DFT results

With PBEsol on rescaled r²SCAN cells, we obtain for amorphous W4N (without spin) (remark: not checked against measurements; a learned potential made the glass) a density (ρ) of 17.65 g/cm^3.